Calculated properties

## NaReO4 (space group I41/a), (001) surface, 8.7 Å film
r²SCAN results
mean NN distance: 1.863 angstrom
height difference between the highest and lowest nuclei in the film: 7.824 angstrom
smallest interatomic separation: 1.731 angstrom

## (10-10) Na3LuCl6 surface (space group R-3, #148), 8.1-Å-thick slab
PBEsol results
mean NN distance: 2.594 angstrom
height difference between the highest and lowest nuclei in the film: 7.384 angstrom
smallest interatomic separation: 2.457 angstrom

## Ga8Sn (space group I4/mmm), (110) surface, 18.4 Å film
r²SCAN results
mean NN distance: 2.808 angstrom
height difference between the highest and lowest nuclei in the film: 16.36 angstrom
smallest interatomic separation: 2.715 angstrom

## (100) AgZn2GaS4 surface (space group I-42m, #121), 11.0-Å-thick slab
HSE06 results
mean NN distance: 2.278 angstrom
height difference between the highest and lowest nuclei in the film: 11.24 angstrom
smallest interatomic separation: 2.180 angstrom

## (110) Sr3Zn2Sn4 surface (space group C2/m, #12), 8.7-Å-thick slab
r²SCAN results
mean NN distance: 2.920 angstrom
height difference between the highest and lowest nuclei in the film: 7.430 angstrom
smallest interatomic separation: 2.679 angstrom

## (101) MoIr5Al4 surface (space group P4/mmm, #123), 11.4-Å-thick slab
r²SCAN results
mean NN distance: 2.523 angstrom
height difference between the highest and lowest nuclei in the film: 11.07 angstrom
smallest interatomic separation: 2.443 angstrom

## Au2Ag (space group Pnma), (100) surface, 8.7 Å film
r²SCAN results
mean NN distance: 2.823 angstrom
height difference between the highest and lowest nuclei in the film: 7.238 angstrom
smallest interatomic separation: 2.804 angstrom

## Sb4S2SeTe3 (space group Cm, #8), 2D form, 2 layers thick
r2SCAN+D3(BJ) results
mean NN distance: 2.788 angstrom
vertical distance between the top and bottom atoms: 17.16 angstrom
average spacing between neighboring layers: 9.982 angstrom

## (110) NaBi3O4Br2 surface (space group Amm2, #38), 5.9-Å-thick slab
HSE06 results
mean NN distance: 2.295 angstrom
height difference between the highest and lowest nuclei in the film: 5.452 angstrom
smallest interatomic separation: 2.068 angstrom

## (101) Pt3Ag2 surface (space group I4/mmm, #139), 8.3-Å-thick slab
r²SCAN results
mean NN distance: 2.707 angstrom
height difference between the highest and lowest nuclei in the film: 7.265 angstrom
smallest interatomic separation: 2.615 angstrom

## TiCo (space group Pnma), (100) surface, 10.4 Å film
r²SCAN results
mean NN distance: 2.376 angstrom
height difference between the highest and lowest nuclei in the film: 9.434 angstrom
smallest interatomic separation: 2.362 angstrom

## (010) aluminum antimonide surface (space group Cm, #8), 6.4-Å-thick slab
PBEsol results
mean NN distance: 2.635 angstrom
height difference between the highest and lowest nuclei in the film: 6.242 angstrom
smallest interatomic separation: 2.532 angstrom